We ran r²SCAN+rVV10 on a film of BaTe(100) on SiO2(001) [P41212] and found that its closest atomic contact across the interface is 2.49 Å and its interfacial dipole is -2.19 eV.
We ran r²SCAN+rVV10 on a film of TiSi2(010) [Fddd] on BiI3(0001) and found that its closest atomic contact across the interface is 2.78 Å and its interfacial dipole is -0.0501 eV.
We ran r²SCAN+rVV10 on a film of K(111) on Bi2Se3(0001) and found that its closest atomic contact across the interface is 3.20 Å and its interfacial dipole is -2.20 eV.
When a film of MgO(100) on tetragonal PbTiO3(210) is calculated with r²SCAN+rVV10, the closest atomic contact across the interface is 1.98 Å and the interfacial dipole is -0.895 eV.